Computed values

With DD-r2SCAN, we obtain for a strontium-for-gallium substitution in monoclinic gallium oxide (on the Ga site with 6 O neighbours at a mean 2.00 Å, net spin 2 μB at charge +1 and 1 μB at charge 0, in a metastable form at charge 0) (remark: the same atoms are lower as another defect; such values missed their lab check) an emission width at 0 K (electron capture at charge +1) of 0.58 eV. Calculations on Sc on Hf's site next to interstitial Cu in monoclinic HfO2 (space group P21/c) (net spin 0 μB at charge 0 and 1 μB at charge -1, in a metastable form at charge 0) with HISS (remark: one charge is never the lowest (negative U); the host also self-traps holes; such values missed their lab check) yield an emission width at 0 K (hole capture at charge -1) of 0.56 eV. With DFT-HSE06, we obtain for Ag on Zr's site in monoclinic ZrO2 (space group P21/c) (net spin 0 μB at charge -1 and 1 μB at charge -2) (remark: such values missed their lab check) an emission width at 0 K (electron capture at charge -1) of 0.54 eV. Calculations on a phosphorus–oxygen defect pair (P(Si)–O(i)) in beta-silicon nitride (net spin 1 μB at charge -2 and 0 μB at charge -3, in a metastable form at charge -2) with DFT-r2SCAN (remark: it has rearranged away from the named sites; one charge is never the lowest (negative U); such values missed their lab check) yield an emission width at 0 K (electron capture at charge -2) of 0.71 eV and an emission width at 0 K (hole capture at charge -3) of 0.50 eV. Calculations on vanadium (V, which isn't a vacancy) on Si's site next to interstitial H in 4H-SiC (space group P63mc) (on the quasi-cubic site of Si, net spin 0 μB at charge +2 and 1 μB at charge +1) with DD-r2SCAN (remark: such values missed their lab check) yield an emission width at 0 K (electron capture at charge +2) of 0.36 eV. Calculations on B on Al's site next to a vacancy of N in wurtzite AlN (space group P63mc) (net spin 0 μB at charge +1 and 1 μB at charge 0) with HISS (remark: such values missed their lab check) yield an emission width at 0 K (hole capture at charge 0) of 0.72 eV. With DFT-HSE06, we obtain for a lead-for-aluminum substitution in α-alumina (net spin 1 μB at charge 0 and 0 μB at charge -1) (remark: such values missed their lab check) an emission width at 0 K (electron capture at charge 0) of 0.67 eV and an emission width at 0 K (hole capture at charge -1) of 0.63 eV. With DFT-HSE06, we obtain for a carbon-for-oxygen substitution in hexagonal lanthanum oxide (net spin 1 μB at charge +3 and 2 μB at charge +2, in a metastable form at charge +2) (remark: one charge is never the lowest (negative U); a lower electronic state was found; the host also self-traps holes; such values missed their lab check) an emission width at 0 K (hole capture at charge +2) of 0.43 eV. With HISS, we obtain for a gallium–sulfur defect pair (Ga(Si)–S(Si)) in diamond cubic silicon (space group Fd-3m) (net spin 0 μB at charge +1 and 1 μB at charge 0) (remark: such values missed their lab check) an emission width at 0 K (electron capture at charge +1) of 0.06 eV and an emission width at 0 K (hole capture at charge 0) of 0.08 eV. Calculations on N on Ge's site next to Sn on Ge's site in diamond-cubic Ge (space group Fd-3m) (net spin 0 μB at charge +1 and 1 μB at charge 0) with DFT-r2SCAN (remark: depends on the cell's size; such values missed their lab check) yield an emission width at 0 K (electron capture at charge +1) of 0.05 eV and an emission width at 0 K (hole capture at charge 0) of 0.05 eV. With DFT-HSE06, we obtain for an aluminum–hydrogen defect pair (Al(Ga)–H(i)) in wurtzite gallium nitride (space group P63mc) (net spin 1 μB at charge 0 and 0 μB at charge -1) (remark: one charge is never the lowest (negative U); the pair isn't bound at some charges; such values missed their lab check) an emission width at 0 K (hole capture at charge -1) of 0.47 eV. With DFT-r2SCAN, we obtain for a lead-for-magnesium substitution in periclase (magnesium oxide) (net spin 0 μB at charge +2 and 1 μB at charge +1) (remark: such values missed their lab check) an emission width at 0 K (electron capture at charge +2) of 0.82 eV.